Computed values

orthorhombic KLaHf2O6 in Pmm2, orthorhombic / SevenNet-0 (machine-learned potential) / bulk elastic modulus: 144 GPa
trigonal HgMg3S2Se2 in P3m1, trigonal / DFT-r2SCAN / bulk elastic modulus: 54 GPa
MnCo3 in P-6m2 / SevenNet-0 (machine-learned potential) / bulk elastic modulus: 209 GPa
ScCdInO4 in R3m / DFT (LDA) / bulk elastic modulus: 160 GPa